Compound & Space group & System & Theory & Surface energy [J/m2] \\
\hline
ZrTi2C2 & R-3m & (01-12) surface, ending in Ti over C & r2SCAN meta-GGA & 2.33 \\
olivine-type Mg$_{2}$SiSe$_{4}$(100) slab & - & Mg-terminated, with 2 Se beneath & r2SCAN meta-GGA & 0.33 \\
CrVO4-type InPO$_{4}$(112) slab & - & O-terminated, with O and O beneath & r2SCAN meta-GGA & 0.76 \\
W2CoB2 & Immm & (112) surface, ending in B over W & r2SCAN meta-GGA & 3.28 \\
Al2 As2 Cs2 O7(110) slab & Imm2 & terminated by half a layer of CsO$_{2}$, with As beneath & r2SCAN meta-GGA & 1.03 \\
Ba3 Cr1 N3(10$\bar{1}$0) slab & P6$_{3}$/m & Ba-terminated, with N beneath & r2SCAN meta-GGA & 0.67 \\
GeSiO4 & P3121 & (01-12) surface, ending in O over O & r2SCAN meta-GGA & 0.93 \\
Ba3 Lu4 O9(0001) slab & R32 & Lu-terminated, with 3 O beneath & r2SCAN meta-GGA & 1.48 \\
Gd1 Ge3 Ni1(131) slab & Cmmm & NiGe$_{3}$-terminated, with 2 Gd beneath & r2SCAN meta-GGA & 1.08 \\
ScNbCo2Bi2 & Pmn21 & (010) surface, ending in ScBi over Co & r2SCAN meta-GGA & 1.35 \\
Ti2WO6 & P-31m & (0001) surface, ending in half a plane of W over 3 O & r2SCAN meta-GGA & 1.54 \\
Pr(HPO$_{3}$)(H$_{2}$PO$_{2}$)·2H$_{2}$O(001) slab & P2$_{1}$2$_{1}$2$_{1}$ & H-terminated, with H and H beneath & r²SCAN+rVV10 & 0.18 \\
α-Zn$_{3}$V$_{2}$O$_{8}$(010) slab & - & terminated by half a layer of ZnO$_{2}$, with VO$_{2}$ beneath & r2SCAN meta-GGA & 0.78 \\
Bi1 Sb3 Te6(0001) slab & R$\bar{3}$m & terminated by 4 Te, with BiSb$_{3}$ beneath & r²SCAN+rVV10 & 0.16 \\
Ga1 Ni2 Y2(101) slab & Immm & terminated by half a layer of Ga, with Y beneath & r2SCAN meta-GGA & 1.52 \\
Ba3 Mo2 O18 P4(010) slab & P$\bar{1}$ & O-terminated, with O and Ba$_{2}$O$_{2}$ beneath & r²SCAN+U & 0.48 \\
Pd2 Si2 Tm1(103) slab & I4/mmm & Pd-terminated, with Si beneath & r2SCAN meta-GGA & 1.40 \\
Ba2ZnO3 & C2/c & (010) surface, ending in half a plane of Zn4O2 over Ba2O3 & r2SCAN meta-GGA & 0.75 \\
O4 S1 Zn1(110) slab & Cmcm & terminated by half a layer of Zn, with O beneath & r2SCAN meta-GGA & 0.68 \\
Ba1 F5 Y1(001) slab & C2/c & F-terminated, with F and BaYF beneath & r2SCAN meta-GGA & 0.68 \\
N4 Ta1 Ti4(110) slab & I4/m & TiN-terminated, with TiN and Ta beneath & r2SCAN meta-GGA & 2.55 \\
ringwoodite (Mg$_{2}$SiO$_{4}$) & - & (111) facet, terminated by half a layer of Mg, with 4 O beneath & r2SCAN meta-GGA & 2.08 \\
Zr2SbP & P63/mmc & (10-10) surface, ending in Sb (out of Zr2Sb) over 2 Zr (out of Zr2Sb) and 2 P & r2SCAN meta-GGA & 1.24 \\
Ag1 F6 Ru1(10$\bar{1}$4) slab & R$\bar{3}$ & F-terminated, with F beneath & r2SCAN meta-GGA & 0.25 \\